Simulation summary

Within r²SCAN+rVV10, the reaction Si-CH3 + H2 → Si-H + CH4 of one molecule with one Si-CH3 bond in porous organosilicate glass (SiCOH) with two methyl groups to three Si (modelled as Si27C18O45H54) (at one 1.84 Å bond picked for a low transition state, with the attacked Si bonded to 3 O and 1 C, and the leaving C to 3 H and 1 Si at angles of 110°, 111° and 111° to the bond, at the transition state) (remark: the glass is a bond-switching model; other bonds change too) is found to have an imaginary vibrational frequency with the remaining glass atoms frozen of 1243 cm⁻¹, an interatomic distance from the attacked Si center to the leaving-group C of 2.16 Å, a r(Si_attacked–H_mol) for the molecule's attacking atom of 1.72 Å, a H–H separation between the attacking and transferring atoms of the molecule of 1.14 Å and a leaving C–transferred H separation of 1.35 Å.